According to PBEsol on HSE06 geometries, the Si–H complex (Si(Ga)–Hᵢ) in GaP (charge +1, spin 1/2, about C3v symmetry, nucleus: P with 4 Ga at 2.34 to 2.36 Å, 3.56 Å from the atom with the most spin, mean of 3 alike) (remark: this charge is never the stable one) has an integrated spin magnetization in the atom's Voronoi volume of 0.016 electrons. At the CCSD(T)//ωB97X-D3(BJ) level, the OH⁺ + WCl₅ + 2e⁻ fragmentation channel of gas-phase WCl₅(OH) under electron impact (remark: not checked against measurements; some of this molecule's thresholds have a large triples correction) shows a thermodynamic threshold (T = 0 K) of 15.81 eV.